| Crystal | Space group | System | Functional | Result |
|---|---|---|---|---|
| Zr7I6Br8 | R3 | temperature: 300 | Boltzmann equation in r²SCAN+rVV10 | r2SCAN BTE lattice thermal conductivity at room temperature, averaged over x, y and z 7.25 W/(m K); minimum principal component of κph(300 K) from the BTE at the r²SCAN level 1.13 W/(m K); κL anisotropy (max/min) at room temperature from the r²SCAN phonon BTE 9.09; r2SCAN Boltzmann-equation mean phonon linewidth relative to frequency at room temperature 0.69 %; proportion of κL due to wave-like phonon tunnelling at room temperature (Boltzmann equation, r2SCAN) 1.49 % |
| TaNb6Al | Pm-3 | (221) surface | r²SCAN | γ_surf 2.5 J/m² |
| (0001) BaCaPCl surface | R3m, rhombohedral | - | r²SCAN | γ_surf 0.4 J/m² |
| ZnSiN2 | I-42d | carriers: holes | full matrix elements in PBEsol, on HSE06's bands | μp (full-matrix-element calculation) 48 cm²/Vs |
| Na2PdC2 | P-3m1, trigonal | - | r²SCAN | mass density 3.27 g/cm3; signed distance to the hull of all other phases (positive above) 23 meV per atom; E_coh 4.33 eV atom⁻¹ |
| CaYTe2 | P4/mmm, tetragonal | - | r²SCAN, from the optical spectrum | Drude plasma energy ħω_p 4.21 eV |
| Ni2(SeO3)F2 | Pnma | - | r²SCAN+U | bulk modulus B 92 GPa |
| AlNbO3 | P-6m2 | - | r²SCAN+rVV10 with independent particles and HSE06's gap, at long wavelengths | zero-frequency birefringence at the independent-particle level 0.879; n(0) (IPA) 2.64 |
| PbSe4 | P1, triclinic | - | HSE | min(1/τ_POP,e, 1/τ_POP,h) 109.0 per ps |
| Sc5Hf2N7 | Immm, orthorhombic | - | GGA-PBEsol | ΔEf -2.1 eV atom⁻¹ |
| Mg7Ti9N16 | P2/m, monoclinic | - | r²SCAN | G 181 GPa; elastic modulus (E) 430 GPa |
| CaMgAlSiP | P3m1, trigonal | - | r²SCAN | atomic volume 21 A^3/atom |